First-principles data

Within LAK, an O vacancy in a stack of monoclinic HfO2(010) between TiN(001) electrodes with 7.5 more O per nm² (6.7 Å from the electrode's outer plane at interface 2, in the monoclinic HfO2, at a site bonded to 3 Hf, 9.4×10¹³ per cm²) (remark: one site in one model; includes a wider rearrangement of the stack; a lone defect's would differ; not checked against measurements) is found to have a formation energy with EF at the electrode Fermi level, relative to O2 molecules of 5.82 eV, an electrode scavenging energy for this O, substituting an interior N that is pushed to or towards the interface, negative if favorable of 5.24 eV, a ΔE_scav for O from this site into a N vacancy already present in the electrode (< 0 favourable) of 0.63 eV and a segregation energy of this site's O to the nearer interface (negative = segregation favored) of 3.57 eV.
an O vacancy in a stack of orthorhombic Hf0.5Zr0.5O2 between W(001) electrodes (interface 2, 6.5 Å between the site and the outermost electrode plane, in o-phase Hf0.5Zr0.5O2, nearest neighbours 2 Hf and 1 Zr, 7.5·10¹³ cm⁻²) was studied in LAK (remark: one site in one model; includes a wider rearrangement of the stack; not checked against measurements), where its formation energy with EF at the electrode Fermi level, relative to O2 molecules equals 5.61 eV, its gettering energy of this site's O into interior interstitial sites of the electrode (negative = favorable) equals 5.61 eV and its segregation energy of this site's O to the nearer interface (negative = segregation favored) equals 0.69 eV.
Within hybrid DFT (HSE06), N_O in a stack of (010)-oriented m-ZrO2 between (001)-oriented TiN electrodes (3.4 Å from the electrode's outer plane at interface 1, in the monoclinic ZrO2, at a site bonded to 1 Ti + 2 Zr, 9.2×10¹³ per cm²) (remark: one site in one model; the defect moves or rebonds away from this site; includes a wider rearrangement of the stack; not checked against measurements) is found to have a formation energy at the metal gate Fermi level, chemical potentials from N2 and O2 molecules of 2.94 eV.
substitutional C_O in the a-Al2O3-based stack between Mo(110) electrodes, O excess 6.2 nm⁻² (0.9 Å from the outermost atomic plane of the electrode at interface 1, coordinated by 1 Al and 3 Mo, 8.9×10¹³ cm⁻²) was studied in DFT-PBEsol (remark: one site in one model; the defect moves or rebonds away from this site; includes another atom's leaving its site; includes a wider rearrangement of the stack; not checked against measurements), where its energy of formation with respect to graphite and isolated O2 molecules, with the Fermi level set by the electrode equals 3.17 eV.
substitutional N at the O site in an amorphous Ta2O5 stack between TiN(001) electrodes with 5.2 extra O/nm² (2.0 Å from the outermost atomic plane of the electrode at interface 1, coordinated by 1 Ta and 1 Ti, 8.6×10¹³ cm⁻²) was studied in LAK (remark: one site in one model; not checked against measurements), where its formation energy at the metal gate Fermi level, chemical potentials from N2 and O2 molecules equals 3.64 eV.
the O vacancy in TaN(001)/a-HfO2/TaN(001) (in amorphous HfO2, 7.2 Å from the outermost electrode layer at interface 2, site with 3 Hf nearest neighbours, areal density 8.0×10¹³ cm⁻²) was studied in hybrid DFT (HSE06) (remark: one site in one model; not checked against measurements), where its formation energy with EF at the electrode Fermi level, relative to O2 molecules equals 5.77 eV, its gettering energy of this site's O into interior interstitial sites of the electrode (negative = favorable) equals 5.24 eV, its ΔE_scav for O from this site into a N vacancy already present in the electrode (< 0 favourable) equals 4.23 eV and its segregation energy of this site's O to the nearer interface (negative = segregation favored) equals 1.63 eV.
Within DFT (r2SCAN), Cl on O's site in a stack of amorphous Al2O3 between TaN(001) electrodes with 4.8 more O per nm² (2.0 Å from the electrode's outer plane at interface 1, at a site bonded to 2 Al + 1 Ta, 8.0×10¹³ per cm²) (remark: one site in one model; not checked against measurements) is found to have a formation energy at the metal gate Fermi level, chemical potentials from Cl2 and O2 molecules of 3.68 eV.
Within LAK, interstitial oxygen in a monoclinic HfO2(001) stack between Ti3AlC(001) electrodes (2.1 Å from the outermost electrode layer at interface 2, areal density 7.5×10¹³ cm⁻²) (remark: one site in one model; includes a wider rearrangement of the stack; far spins add noise; not checked against measurements) is found to have a formation energy with EF at the electrode Fermi level, relative to O2 molecules of -5.24 eV.